Simulation summary

Formula, Case, Method, Remark, Result
clean Ru(0001) surface, "reaction HfCp(NMe2)3 → Hf(C5H5)(NMe2)2* + NMe2* (HfCp(NMe2)3 = (cyclopentadienyl)tris(dimethylamido)hafnium) at a full inhibitor layer of 1-octanethiol (bound by OctSH → C8H17S* + ½ H2; 5.7 per nm²), less one molecule per cell,, 1.57 nm² cell, gas at 10 Pa", transition-state theory on r2SCAN+rVV10, "not checked against measurements; from a constrained structure, not a true saddle; the final products' energy is unknown; the inhibitors move aside, over an unknown barrier; the reference layer relaxed to a lower form; with estimated vibrations", "log₁₀ of the net reaction rate per surface site (s⁻¹) at 150 °C, side reactions ignored -67.8; log₁₀ of the net reaction rate per surface site (s⁻¹) at 250 °C, side reactions ignored -56.2; log₁₀ of the net reaction rate per surface site (s⁻¹) at 350 °C, side reactions ignored -48.2"
pristine (100) surface of TiN, "reaction ZrCl4 → ZrCl3* + Cl* at a full inhibitor layer of aniline (bound by aniline → C6H6N* + ½ H2; 4.5 per nm²), less one molecule per cell,, 1.78 nm² cell", rev-vdW-DF2//r2SCAN+rVV10, not checked against measurements; its electronic state is in doubt, "reaction energy to the adsorbed products, relative to the separated reactants -1.01 eV"
amorphous HfO2 with 6.7 OH per nm², "reaction Hf(NEtMe)4 → Hf(NEtMe)3* + NEtMe* (Hf(NEtMe)4 = tetrakis(ethylmethylamido)hafnium), 1.19 nm² cell", r2SCAN+rVV10, this method missed its lab check on barriers; one patch of a glass that a learned potential made, apparent barrier (transition state vs. separated reactants) -0.91 eV
"SiO2(101) (α-cristobalite, 4.9 single SiOH/nm²)", "reaction O-H* + MoCl5 → O-MoCl4* + HCl at a full inhibitor layer of (dimethylamino)trimethylsilane (bound by SiMe3(NMe2) + H* → SiC3H9* + C2H7N; 2.5 per nm²), less one molecule per cell,, 1.63 nm² cell", r2SCAN+rVV10, an unconfirmed saddle, Bader charge on the reacting Mo atom in the transition state 2.23 e; Bader charge on the reacting Cl atom in the transition state -0.60 e
clean W(110) surface, "W(CO)6 adsorbed on a full inhibitor layer of butanethiol (bound by BuSH → C4H9S* + ½ H2; 6.1 per nm²), 1.48 nm² cell", optB88-vdW//r2SCAN+rVV10, not checked against measurements, molecular ΔE_ads (negative for binding) -0.44 eV
clean Cu(111) surface, "reaction HfCl4 → HfCl3* + Cl* at a full inhibitor layer of thiophene (bound by thiophene → C4H3S* + ½ H2; 4.7 per nm²), 1.48 nm² cell, gas at 10 Pa", transition-state theory on rev-vdW-DF2//r2SCAN+rVV10, "not checked against measurements; the inhibitors move aside, over an unknown barrier; with estimated vibrations", "Arrhenius activation energy referenced to the adsorbed state at 250 °C 1.32 eV; log10 of the first-order rate constant for reaction of the adsorbed species, in s⁻¹, at 250 °C 0.4; log10 kr (reverse reaction, kr in s⁻¹) at 250 °C 11.9; log10 of the site-normalised forward rate (s⁻¹) at 250 °C, reverse step neglected -9.6"